{"formula": "the gas-phase reaction SF5 → SF4 + F", "xc": "a collision-limit estimate on ωB97M-V//PBE0-D3(BJ)", "remark": "not checked against measurements", "log10 of an upper bound on the high-pressure rate constant in s⁻¹ (200 °C)": 0.2, "log10 of an upper bound on the high-pressure rate constant in s⁻¹ (300 °C)": 3.2, "log10 of an upper bound on the high-pressure rate constant in s⁻¹ (400 °C)": 5.3}
{"formula": "the gas-phase reaction SnH3(SiH3) → SnH3 + SiH3", "xc": "a collision-limit estimate on r2SCAN-D4//PBE0-D3(BJ)", "remark": "not checked against measurements", "log10 of an upper bound on the high-pressure rate constant in s⁻¹ (200 °C)": -10.8, "log10 of an upper bound on the high-pressure rate constant in s⁻¹ (300 °C)": -5.8, "log10 of an upper bound on the high-pressure rate constant in s⁻¹ (400 °C)": -2.4}
{"formula": "the gas-phase reaction AlCl2(NEtMe) → AlCl2 + NEtMe", "xc": "a collision-limit estimate on PBE0-D3(BJ)", "remark": "not checked against measurements", "log10 of an upper bound on the high-pressure rate constant in s⁻¹ (200 °C)": -20.7, "log10 of an upper bound on the high-pressure rate constant in s⁻¹ (300 °C)": -13.7, "log10 of an upper bound on the high-pressure rate constant in s⁻¹ (400 °C)": -8.8}
{"formula": "gas-phase reaction Al(nacnac)3 → Al(nacnac)2 + nacnac", "case": "nacnac: N,N'-dimethyl-2,4-pentanediiminato", "xc": "a collision-limit estimate on ωB97M-V//PBE0-D3(BJ)", "remark": "not checked against measurements; the program warned about an electronic state", "log10 of an upper bound on the high-pressure rate constant in s⁻¹ (200 °C)": -16.0, "log10 of an upper bound on the high-pressure rate constant in s⁻¹ (300 °C)": -9.2, "log10 of an upper bound on the high-pressure rate constant in s⁻¹ (400 °C)": -4.4}
{"formula": "gas-phase reaction [ZnH(vinyl)]2 → 2 ZnH(vinyl)", "xc": "a collision-limit estimate on PBE0-D3(BJ)", "remark": "not checked against measurements; at the collision or kT/h limit", "log10 of an upper bound on the high-pressure rate constant in s⁻¹ (200 °C)": 13.0}
{"formula": "the gas-phase reaction HfEt(NMe2)3 → HfEt(NMe2)2 + NMe2", "xc": "a collision-limit estimate on CCSD(T)//PBE0-D3(BJ)", "remark": "not checked against measurements", "log10 of an upper bound on the high-pressure rate constant in s⁻¹ (200 °C)": -25.6, "log10 of an upper bound on the high-pressure rate constant in s⁻¹ (300 °C)": -17.6, "log10 of an upper bound on the high-pressure rate constant in s⁻¹ (400 °C)": -12.1}
{"formula": "the gas-phase reaction WCl4(NH2)2 → WCl4(NH2) + NH2", "xc": "a collision-limit estimate on CCSD(T)//PBE0-D3(BJ)", "remark": "not checked against measurements", "log10 of an upper bound on the high-pressure rate constant in s⁻¹ (200 °C)": -4.9, "log10 of an upper bound on the high-pressure rate constant in s⁻¹ (300 °C)": -0.7, "log10 of an upper bound on the high-pressure rate constant in s⁻¹ (400 °C)": 2.3}
{"formula": "gas-phase reaction Ru(CO)4(NMe3) → Ru(CO)3(NMe3) + CO", "xc": "a collision-limit estimate on r2SCAN-D4//PBE0-D3(BJ)", "remark": "not checked against measurements", "log10 of an upper bound on the high-pressure rate constant in s⁻¹ (200 °C)": 4.2, "log10 of an upper bound on the high-pressure rate constant in s⁻¹ (300 °C)": 6.7, "log10 of an upper bound on the high-pressure rate constant in s⁻¹ (400 °C)": 8.5}
{"formula": "gas-phase reaction TiH(OMe)3 → Ti(OMe)3 + H", "xc": "a collision-limit estimate on ωB97M-V//PBE0-D3(BJ)", "remark": "not checked against measurements", "log10 of an upper bound on the high-pressure rate constant in s⁻¹ (200 °C)": -8.5, "log10 of an upper bound on the high-pressure rate constant in s⁻¹ (300 °C)": -3.8, "log10 of an upper bound on the high-pressure rate constant in s⁻¹ (400 °C)": -0.5}
{"formula": "gas-phase reaction GeH2I2 → GeH2I + I", "xc": "a collision-limit estimate on ωB97M(2)//PBE0-D3(BJ)", "remark": "not checked against measurements", "log10 of an upper bound on the high-pressure rate constant in s⁻¹ (200 °C)": -12.5, "log10 of an upper bound on the high-pressure rate constant in s⁻¹ (300 °C)": -7.4, "log10 of an upper bound on the high-pressure rate constant in s⁻¹ (400 °C)": -3.8}
{"formula": "the gas-phase reaction S(NH2)2 → S(NH2) + NH2", "xc": "a collision-limit estimate on PBE0-D3(BJ)", "remark": "not checked against measurements", "log10 of an upper bound on the high-pressure rate constant in s⁻¹ (200 °C)": -8.5, "log10 of an upper bound on the high-pressure rate constant in s⁻¹ (300 °C)": -3.8, "log10 of an upper bound on the high-pressure rate constant in s⁻¹ (400 °C)": -0.5}
{"formula": "the gas-phase reaction Mo(NtBu)2(Me-amd)2 → Mo(NtBu)2(Me-amd) + Me-amd", "case": "Me-amd: N,N'-dimethylacetamidinato", "xc": "a collision-limit estimate on r2SCAN-D4//PBE0-D3(BJ)", "remark": "not checked against measurements", "log10 of an upper bound on the high-pressure rate constant in s⁻¹ (200 °C)": -9.4, "log10 of an upper bound on the high-pressure rate constant in s⁻¹ (300 °C)": -4.0, "log10 of an upper bound on the high-pressure rate constant in s⁻¹ (400 °C)": -0.2}
{"formula": "gas-phase reaction Ga(allyl) → Ga + allyl", "xc": "a collision-limit estimate on PBE0-D3(BJ)", "remark": "not checked against measurements", "log10 of an upper bound on the high-pressure rate constant in s⁻¹ (200 °C)": -7.9, "log10 of an upper bound on the high-pressure rate constant in s⁻¹ (300 °C)": -3.7, "log10 of an upper bound on the high-pressure rate constant in s⁻¹ (400 °C)": -0.8}
{"formula": "gas-phase reaction SnCl3(O2CH) → SnCl3 + O2CH", "xc": "a collision-limit estimate on ωB97M-V//PBE0-D3(BJ)", "remark": "not checked against measurements", "log10 of an upper bound on the high-pressure rate constant in s⁻¹ (200 °C)": -19.8, "log10 of an upper bound on the high-pressure rate constant in s⁻¹ (300 °C)": -13.0, "log10 of an upper bound on the high-pressure rate constant in s⁻¹ (400 °C)": -8.2}
{"formula": "gas-phase reaction [ZnMe(OH)]2 → 2 ZnMe(OH)", "xc": "a collision-limit estimate on r2SCAN-D4//PBE0-D3(BJ)", "remark": "not checked against measurements", "log10 of an upper bound on the high-pressure rate constant in s⁻¹ (200 °C)": 2.9, "log10 of an upper bound on the high-pressure rate constant in s⁻¹ (300 °C)": 5.5, "log10 of an upper bound on the high-pressure rate constant in s⁻¹ (400 °C)": 7.4}
{"formula": "gas-phase reaction PbI2 → PbI + I", "xc": "a collision-limit estimate on r2SCAN-D4//PBE0-D3(BJ)", "remark": "not checked against measurements; spin-orbit coupling is treated only roughly", "log10 of an upper bound on the high-pressure rate constant in s⁻¹ (200 °C)": -8.7, "log10 of an upper bound on the high-pressure rate constant in s⁻¹ (300 °C)": -4.5, "log10 of an upper bound on the high-pressure rate constant in s⁻¹ (400 °C)": -1.5}
{"formula": "the gas-phase reaction GeMe3I → GeMe2I + Me", "xc": "a collision-limit estimate on r2SCAN-D4//PBE0-D3(BJ)", "remark": "not checked against measurements", "log10 of an upper bound on the high-pressure rate constant in s⁻¹ (200 °C)": -14.1, "log10 of an upper bound on the high-pressure rate constant in s⁻¹ (300 °C)": -8.4, "log10 of an upper bound on the high-pressure rate constant in s⁻¹ (400 °C)": -4.3}
{"formula": "the gas-phase reaction [MoF5]2 → 2 MoF5", "xc": "a collision-limit estimate on CCSD(T)//PBE0-D3(BJ)", "remark": "not checked against measurements; a ground state's spin is unsure", "log10 of an upper bound on the high-pressure rate constant in s⁻¹ (200 °C)": 5.4, "log10 of an upper bound on the high-pressure rate constant in s⁻¹ (300 °C)": 7.9, "log10 of an upper bound on the high-pressure rate constant in s⁻¹ (400 °C)": 9.6}
{"formula": "gas-phase reaction ZnCl(Me-amd) → Zn(Me-amd) + Cl", "case": "Me-amd: N,N'-dimethylacetamidinato", "xc": "a collision-limit estimate on r2SCAN-D4//PBE0-D3(BJ)", "remark": "not checked against measurements", "log10 of an upper bound on the high-pressure rate constant in s⁻¹ (200 °C)": -32.7, "log10 of an upper bound on the high-pressure rate constant in s⁻¹ (300 °C)": -24.0, "log10 of an upper bound on the high-pressure rate constant in s⁻¹ (400 °C)": -17.9}
{"formula": "gas-phase reaction GaCl3(SMe2) → GaCl3 + Me2S", "xc": "a collision-limit estimate on ωB97M(2)//PBE0-D3(BJ)", "remark": "not checked against measurements", "log10 of an upper bound on the high-pressure rate constant in s⁻¹ (200 °C)": 5.7, "log10 of an upper bound on the high-pressure rate constant in s⁻¹ (300 °C)": 7.8, "log10 of an upper bound on the high-pressure rate constant in s⁻¹ (400 °C)": 9.3}
{"formula": "the gas-phase reaction GaMe → Ga + Me", "xc": "a collision-limit estimate on ωB97M(2)//PBE0-D3(BJ)", "remark": "not checked against measurements", "log10 of an upper bound on the high-pressure rate constant in s⁻¹ (200 °C)": -13.3, "log10 of an upper bound on the high-pressure rate constant in s⁻¹ (300 °C)": -8.2, "log10 of an upper bound on the high-pressure rate constant in s⁻¹ (400 °C)": -4.6}
{"formula": "gas-phase reaction GaMe2(SMe) → GaMe2 + SMe", "xc": "a collision-limit estimate on PBE0-D3(BJ)", "remark": "not checked against measurements", "log10 of an upper bound on the high-pressure rate constant in s⁻¹ (200 °C)": -19.2, "log10 of an upper bound on the high-pressure rate constant in s⁻¹ (300 °C)": -12.6, "log10 of an upper bound on the high-pressure rate constant in s⁻¹ (400 °C)": -8.0}
{"formula": "the gas-phase reaction PCl2(NiPr2) → PCl2 + NiPr2", "xc": "a collision-limit estimate on CCSD(T)//PBE0-D3(BJ)", "remark": "not checked against measurements", "log10 of an upper bound on the high-pressure rate constant in s⁻¹ (200 °C)": -12.9, "log10 of an upper bound on the high-pressure rate constant in s⁻¹ (300 °C)": -7.1, "log10 of an upper bound on the high-pressure rate constant in s⁻¹ (400 °C)": -3.0}
{"formula": "the gas-phase reaction As(CF3)Cl2 → AsCl2 + CF3", "xc": "a collision-limit estimate on PBE0-D3(BJ)", "remark": "not checked against measurements", "log10 of an upper bound on the high-pressure rate constant in s⁻¹ (200 °C)": -5.2, "log10 of an upper bound on the high-pressure rate constant in s⁻¹ (300 °C)": -1.0, "log10 of an upper bound on the high-pressure rate constant in s⁻¹ (400 °C)": 2.0}
{"formula": "gas-phase reaction GeH3(NCO) → GeH3 + NCO", "xc": "a collision-limit estimate on PBE0-D3(BJ)", "remark": "not checked against measurements", "log10 of an upper bound on the high-pressure rate constant in s⁻¹ (200 °C)": -26.7, "log10 of an upper bound on the high-pressure rate constant in s⁻¹ (300 °C)": -19.0, "log10 of an upper bound on the high-pressure rate constant in s⁻¹ (400 °C)": -13.5}
{"formula": "gas-phase reaction Ni(CO)3(PMe3) → Ni(CO)2(PMe3) + CO", "xc": "a collision-limit estimate on ωB97M-V//PBE0-D3(BJ)", "remark": "not checked against measurements; unsure, as CCSD(T) disagrees", "log10 of an upper bound on the high-pressure rate constant in s⁻¹ (200 °C)": 6.8, "log10 of an upper bound on the high-pressure rate constant in s⁻¹ (300 °C)": 8.9, "log10 of an upper bound on the high-pressure rate constant in s⁻¹ (400 °C)": 10.4}
{"formula": "gas-phase reaction Nb(nPr)Cl4 → NbCl4 + nPr", "xc": "a collision-limit estimate on r2SCAN-D4//PBE0-D3(BJ)", "remark": "not checked against measurements", "log10 of an upper bound on the high-pressure rate constant in s⁻¹ (200 °C)": 3.4, "log10 of an upper bound on the high-pressure rate constant in s⁻¹ (300 °C)": 6.3, "log10 of an upper bound on the high-pressure rate constant in s⁻¹ (400 °C)": 8.4}
{"formula": "gas-phase reaction WF6(NH2Me) → WF6 + MeNH2", "xc": "a collision-limit estimate on r2SCAN-D4//PBE0-D3(BJ)", "remark": "not checked against measurements", "log10 of an upper bound on the high-pressure rate constant in s⁻¹ (200 °C)": 11.1, "log10 of an upper bound on the high-pressure rate constant in s⁻¹ (300 °C)": 12.3, "log10 of an upper bound on the high-pressure rate constant in s⁻¹ (400 °C)": 13.1}
{"formula": "gas-phase reaction BCl(NH2)2 → BCl(NH2) + NH2", "xc": "a collision-limit estimate on PBE0-D3(BJ)", "remark": "not checked against measurements", "log10 of an upper bound on the high-pressure rate constant in s⁻¹ (200 °C)": -39.0, "log10 of an upper bound on the high-pressure rate constant in s⁻¹ (300 °C)": -29.0, "log10 of an upper bound on the high-pressure rate constant in s⁻¹ (400 °C)": -21.9}
{"formula": "gas-phase reaction V(NtBu)H3 → V(NtBu)H2 + H", "xc": "a collision-limit estimate on PBE0-D3(BJ)", "remark": "not checked against measurements", "log10 of an upper bound on the high-pressure rate constant in s⁻¹ (200 °C)": -6.2, "log10 of an upper bound on the high-pressure rate constant in s⁻¹ (300 °C)": -2.1, "log10 of an upper bound on the high-pressure rate constant in s⁻¹ (400 °C)": 0.8}
{"formula": "gas-phase reaction Ge(nPr)4 → Ge(nPr)3 + nPr", "xc": "a collision-limit estimate on ωB97M-V//PBE0-D3(BJ)", "remark": "not checked against measurements", "log10 of an upper bound on the high-pressure rate constant in s⁻¹ (200 °C)": -14.3, "log10 of an upper bound on the high-pressure rate constant in s⁻¹ (300 °C)": -8.0, "log10 of an upper bound on the high-pressure rate constant in s⁻¹ (400 °C)": -3.6}
{"formula": "the gas-phase reaction ZnMeI → ZnI + Me", "xc": "a collision-limit estimate on CCSD(T)//PBE0-D3(BJ)", "remark": "not checked against measurements", "log10 of an upper bound on the high-pressure rate constant in s⁻¹ (200 °C)": -16.6, "log10 of an upper bound on the high-pressure rate constant in s⁻¹ (300 °C)": -10.6, "log10 of an upper bound on the high-pressure rate constant in s⁻¹ (400 °C)": -6.4}